Calculated properties

RPBE + transition-state theory with r2SCAN vibrations gives W_ad on the Si-terminated (101) surface of WSi2 (C11b) (most stable termination, unreconstructed) (remark: the same calculation in r2SCAN missed its lab check on pure metals' adatoms; uses lower magnetic states in which it wasn't relaxed; this ideal face wouldn't be stable in equilibrium; may not be converged with the cell's size) a common logarithm of the surface mass-transport product δD (cm³/s) for diffusion along [010] in stoichiometric material at 100 °C of -49.6, a common logarithm of the surface mass-transport product δD (cm³/s) for diffusion along [010] in stoichiometric material at 300 °C of -35.5 and a common logarithm of the surface mass-transport product δD (cm³/s) for diffusion along [010] in stoichiometric material at 400 °C of -31.6.